We ran mBEEF on orthorhombic Cr1 Ir6 Mo2 Zn3 (Cmmm, #65) and found that its E_f is -0.23 eV atom⁻¹.
We ran r²SCAN+SOC on monoclinic Cs2 Sn1 Te4 Zn2 (C2/m, #12) (fixed Cs2Cd2SnTe4 cell) and found that its calculated VBM–CBM gap is 0.56 eV.
When orthorhombic HgO ((001)-plane biaxial strain: +1%) is calculated with r²SCAN+D3(BJ), the strain energy E_s is 0.894 meV atom⁻¹ and the average in-plane stress (σ_xx + σ_yy)/2 (tensile > 0) is 0.880 GPa.
When Hf3S3Se2Te (R3) is calculated with HSE06+D3(BJ), the calculated lowest direct band-gap energy E_dir is 1.892 eV.
We ran PBEsol on Ba2PbF6 (Immm) (+1.6% biaxial strain in the (010) plane) and found that its calculated lowest direct band-gap energy E_dir is 5.164 eV.
When rhombohedral Ba2 Bi1 O6 Os1 (R-3, #148) is calculated with HSE06 (remark: not the ground state), the lattice constant a is 6.024 Å, the unit-cell parameter c is 14.57 Å, the mass density is 8.374 g/cm3, the ⟨d_NN⟩ is 2.157 Å, the shortest Bi–X distance (X in the first shell) is 2.310 Å and the longest center-to-vertex distance in the Bi coordination polyhedron is 2.310 Å.
When tetragonal ordered Sr2Zn0.5Mg0.5 (P4/mmm, #123) is calculated with PBEsol, the density of electronic states g(E) within roughly 0.2 eV on either side of the Fermi level is 0.872 states/eV per atom, the VRH shear modulus G is 12.42 GPa, the E_VRH is 30.39 GPa, the elastic modulus C11 is 35.27 GPa, the elastic modulus C12 is 7.84 GPa and the elastic modulus C13 is 12.93 GPa.
When monoclinic Li1 O8 (Cm, #8) (at 6 gigapascals) is calculated with PBEsol, the density of electronic states g(E) within roughly 0.2 eV on either side of the Fermi level is 0.244 states/eV per atom.
When orthorhombic Ca1 F1 H3 K2 (Immm, #71) ((001)-plane biaxial strain: +1%) is calculated with PBEsol, the strain energy E_s is 0.651 meV atom⁻¹ and the average in-plane stress (σ_xx + σ_yy)/2 (tensile > 0) is 0.671 GPa.
We ran GW (G0W0 from r²SCAN) on Rb2AuH5 (I4mm) and found that its calculated VBM–CBM gap is 3.77 eV.
When orthorhombic Ge3 Pb1 Si6 (Imm2, #44) is calculated with PBEsol (remark: without LO-TO splitting), the highest Γ-point phonon frequency is 467 1/cm.
We ran r²SCAN+D3(BJ) on cubic Br4 Si1 (I-43m, #217) and found that its calculated VBM–CBM gap is 4.59 eV.
We ran PBEsol on cubic ordered MgTe0.25S0.75 (P-43m, #215) and found that its static ε_r is 7.2.
We ran r²SCAN on fergusonite LaNbO4 (remark: doubtful: it includes the strain energy of another functional's geometry) and found that its E_f is -3.42 eV atom⁻¹.
When SrZrNi2 (P4/mmm) is calculated with PET-OMat-S (machine-learned potential), the bulk elastic modulus is 68 GPa.
When trigonal Lu3 N2 (P-3m1, #164) is calculated with PBEsol, the density of electronic states g(E) within roughly 0.2 eV on either side of the Fermi level is 0.264 states/eV per atom, the direction-averaged ω_p is 3.564 eV, the Drude plasma frequency for light polarized in the basal plane is 4.204 eV, the c-axis Drude plasma frequency is 1.659 eV, the mean ρ_0 × λ over crystal directions is 21.42 10⁻¹⁶ Ω m² and the resistivity–mean free path product in the basal plane is 15.38 10⁻¹⁶ Ω m².
When BiAlO3 (R-3) is calculated with r²SCAN, the volume per atom is 14.8 A^3/atom.
When tetragonal Mg2 O3 Zn1 (P4/nmm, #129) (+1.5% strain applied along the [100] axis) is calculated with r²SCAN, the calculated lowest direct band-gap energy E_dir is 3.866 eV.
When monoclinic C2 Ge3 Pb5 (Cm, #8) is calculated with r²SCAN+rVV10, the volume per atom is 25.6 A^3/atom.
When cubic Co4 Mn1 Ti3 (Im-3m, #229) is calculated with r²SCAN, the E_f is -0.41 eV atom⁻¹.
We ran HSE06 on orthorhombic N1 O2 Sc1 Ti1 (I2_12_12_1, #24) and found that its calculated VBM–CBM gap is 2.53 eV.
We ran EAM (force field) on ZrTiAg (P4/mmm) (remark: without LO-TO splitting) and found that its highest Γ-point phonon frequency is 238 1/cm.
When trigonal F6 Sn1 Sr1 (P312, #149) is calculated with PBEsol (remark: without LO-TO splitting), the highest Γ-point phonon frequency is 570 1/cm.
We ran r²SCAN on monoclinic Au6 Bi3 Se1 Te2 (Cm, #8) (remark: without LO-TO splitting) and found that its highest Γ-point phonon frequency is 139 1/cm.